{"formula": "Sn5Ge10Pb", "sg": "P3m1", "case": "+1% biaxial strain in the (0001) plane", "xc": "r²SCAN", "out-of-plane strain ε_⊥ for the (0001) orientation [%]": -0.452}
{"formula": "NiAs-type magnesium telluride", "case": "+1.5% (0001) biaxial strain", "xc": "HSE06", "out-of-plane strain ε_⊥ for the (0001) orientation [%]": -0.819}
{"formula": "Zn4AlGaO7", "sg": "P63/mmc", "case": "-1.5% biaxial strain in the (0001) plane", "xc": "r²SCAN", "out-of-plane strain ε_⊥ for the (0001) orientation [%]": 1.098}
{"formula": "hexagonal YPdGa", "sg": "P-62m", "case": "-2.4% (0001) biaxial strain", "xc": "r²SCAN", "out-of-plane strain ε_⊥ for the (0001) orientation [%]": 3.946}
{"formula": "trigonal In2B4PSb5", "sg": "P3m1", "case": "-1.5% (0001) biaxial strain", "xc": "r2SCAN+rVV10", "out-of-plane strain ε_⊥ for the (0001) orientation [%]": 2.485}
{"formula": "hexagonal Ti6Al3C2N", "sg": "P6_322", "case": "+1.5% (0001) biaxial strain", "xc": "r²SCAN", "out-of-plane strain ε_⊥ for the (0001) orientation [%]": -0.711}
{"formula": "hexagonal LaCo", "sg": "P6_3/mmc", "case": "-1% (0001) biaxial strain", "xc": "PBEsol", "out-of-plane strain ε_⊥ for the (0001) orientation [%]": 0.780}
{"formula": "hexagonal lanthanum oxysulfide", "sg": "P-3m1", "case": "+3% (0001) biaxial strain", "xc": "r²SCAN", "out-of-plane strain ε_⊥ for the (0001) orientation [%]": -2.553}
{"formula": "rhombohedral GaAl6Sb4As3", "sg": "R3m", "case": "-1.5% (0001) biaxial strain", "xc": "HSE06", "out-of-plane strain ε_⊥ for the (0001) orientation [%]": 1.020}
{"formula": "MgAl2GeO6", "sg": "P-3m1", "case": "-2.4% biaxial strain in the (0001) plane", "xc": "HSE06+D3", "out-of-plane strain ε_⊥ for the (0001) orientation [%]": 1.844}
{"formula": "trigonal AlSiO3", "sg": "P-31m", "case": "+1.5% (0001) biaxial strain", "xc": "HSE06", "out-of-plane strain ε_⊥ for the (0001) orientation [%]": -0.882}
{"formula": "trigonal ordered CdBe2Se1.5Te1.5", "sg": "P3m1", "case": "+0.8% (0001) biaxial strain", "xc": "HSE06", "out-of-plane strain ε_⊥ for the (0001) orientation [%]": -0.398}
{"formula": "Hf2Ti2NbN5", "sg": "R-3m", "case": "+1.2% biaxial strain in the (0001) plane", "xc": "r²SCAN", "out-of-plane strain ε_⊥ for the (0001) orientation [%]": -0.932}
{"formula": "Ni2Mo3O8", "sg": "P63mc", "case": "+2% biaxial strain in the (0001) plane", "xc": "r²SCAN", "remark": "doubtful: this method may have relaxed the cell to another structure than the given one", "out-of-plane strain ε_⊥ for the (0001) orientation [%]": -2.013}
{"formula": "MnFe3Si4", "sg": "R3", "case": "-0.8% biaxial strain in the (0001) plane", "xc": "PBEsol", "out-of-plane strain ε_⊥ for the (0001) orientation [%]": 0.461}
{"formula": "rhombohedral PbHfS3", "sg": "R3c", "case": "-0.8% (0001) biaxial strain", "xc": "HSE06", "out-of-plane strain ε_⊥ for the (0001) orientation [%]": 0.913}
{"formula": "trigonal Fe3Al2Si", "sg": "P-3m1", "case": "+1% (0001) biaxial strain", "xc": "PBEsol", "out-of-plane strain ε_⊥ for the (0001) orientation [%]": -0.489}
{"formula": "trigonal Sn3Ge2Si", "sg": "P3m1", "case": "+0.75% (0001) biaxial strain", "xc": "r²SCAN", "out-of-plane strain ε_⊥ for the (0001) orientation [%]": -0.388}
{"formula": "rhombohedral In2B2Al3As7", "sg": "R3m", "case": "-3% (0001) biaxial strain", "xc": "r²SCAN", "out-of-plane strain ε_⊥ for the (0001) orientation [%]": 1.440}
{"formula": "Y2Zn17", "sg": "R-3m", "case": "-1.2% biaxial strain in the (0001) plane", "xc": "r²SCAN", "out-of-plane strain ε_⊥ for the (0001) orientation [%]": 0.589}
{"formula": "InAlB2P4", "sg": "P3m1", "case": "-1.5% biaxial strain in the (0001) plane", "xc": "r²SCAN", "out-of-plane strain ε_⊥ for the (0001) orientation [%]": 0.454}
{"formula": "trigonal W3ZrS7Te", "sg": "P3m1", "case": "+0.8% (0001) biaxial strain", "xc": "r2SCAN+D3(BJ)", "out-of-plane strain ε_⊥ for the (0001) orientation [%]": -0.296}
{"formula": "trigonal TlGaSTe", "sg": "P3m1", "case": "+2% (0001) biaxial strain", "xc": "r2SCAN+D3(BJ)", "out-of-plane strain ε_⊥ for the (0001) orientation [%]": -1.549}
{"formula": "hexagonal LaYNi4Ga2", "sg": "P-6m2", "case": "+1.2% (0001) biaxial strain", "xc": "r²SCAN", "out-of-plane strain ε_⊥ for the (0001) orientation [%]": -1.398}